Calculated properties

OH-terminated α-cristobalite SiO2(101) with 4.9 single Si-OH groups per nm², band of the Si-O stretch of OH bonded to Si (the lower in wavenumber of 2 such; one mode per cell) at the reacting site after the step O-SiMe3* + ZnEt2 → O-ZnEt* + SiMe3Et (earlier: SiMe3(NMe2) binds at O-H and loses NMe2 as HNMe2), supercell cross-section 1.6 nm² by rev-vdW-DF2 (remark: such values missed their lab check in r2SCAN+rVV10; the product may have lower forms) → harmonic wavenumber 869 cm-1
first transition state in the aqueous cleavage of the W-N bond of WO2(OH)-NHWO2OH (a cluster model of the oxidised surface of a nitride of W) by HF with H3O⁺, 3 further explicit waters, etchant at 1 mol/L, its parts already together, a path on which the metal first binds the new group; at this point: W-F forms and H transfer by ωB97M-V/SMD//B3LYP-D4 → W-N Wiberg bond order (bond to the leaving group) 0.48, intrinsic atomic orbital charge on the central W 2.04 e, intrinsic atomic orbital charge on the leaving N -0.94 e, W-F Wiberg bond order (forming bond) 0.19
reaction H2* → 2 H* on Mo(110) precovered with 1.7 PhMe per nm², cell cross-section 1.75 nm^2 by harmonic transition-state theory on r2SCAN+rVV10//rev-vdW-DF2 (remark: the same calculation in rev-vdW-DF2 missed its lab check on clean surfaces' barriers; the search may have missed a lower arrangement of the layer) → log10 of the forward rate constant in s⁻¹ (200 °C) 13.0, log10 of the forward rate constant in s⁻¹ (300 °C) 13.1, log10 of the forward rate constant in s⁻¹ (400 °C) 13.1, log10 of the backward rate constant in s⁻¹ (300 °C, per site at unit coverages) 3.2, log10 of the reaction probability per collision from the gas (300 °C, if the layer doesn't block it) 0.0
amorphous In-Ga-O with In:Ga = 3:1, O atom (bonded to 3 In and 1 Ga at 1.94 to 2.34 Å), non-defective cell, melt-quench realization 8 by r2SCAN with semicore states (remark: such values missed their lab check; a learned potential made the glass) → quadrupole coupling C_Q of ¹⁷O 2.82 MHz
a-SiOₓ (x = 1.5, Si44O66 model), reaction Si-O + NH3 → Si-NH2 + H-O of one molecule with one Si-O bond, at one 1.62 Å bond picked as typical, with the attacked Si bonded to 3 O and 1 Si, and the leaving O to 2 Si at an angle of 150° to the bond, before the molecule comes by r2SCAN+rVV10 (remark: the glass is a bond-switching model) → Bader charge of the attacked Si 2.29 e, Bader charge of the leaving O -1.64 e
one Ga atom on free-standing monolayer 1H-MoTe2 with O in place of one Te of the upper face, at the transition state for passing through by r2SCAN+rVV10 → height above the sheet's mid-plane -2.42 Å, Bader charge of Ga 0.34 e, Hirshfeld moment of Ga 0.03 μB, net spin moment 1 μB, shortest Ga-Te distance 2.50 Å, shortest Ga-Mo distance 2.74 Å
FeF3 in its bulk form (space group R-3c), etch reaction FeF3(s) + HBr(g) → FeF2Br(g) + HF(g) by RPBE//r2SCAN+rVV10 (remark: only r2SCAN+rVV10 has a lab check's verdict) → overall reaction energy per atom removed 0.80 eV
zirconium(IV) oxide (ZrO2) (space group P21/c, no. 14), baddeleyite lattice, a < b < c, β = 99°, stretched along [010], other σ_ij = 0 by r²SCAN → transverse strain (perpendicular to the load and to [100], at 1% tensile strain) -0.5 %, transverse strain (perpendicular to the load and to [100], at 2.5% tensile strain) -1.1 %, transverse strain (perpendicular to the load and to [100], at 5% tensile strain) -2.0 %, transverse strain (perpendicular to the load and to [100], at 7.5% tensile strain) -2.6 %, transverse strain (perpendicular to the load and to [100], at 8.8% tensile strain) -2.7 %, transverse strain (perpendicular to the load and to [100], at 10% tensile strain) -2.8 %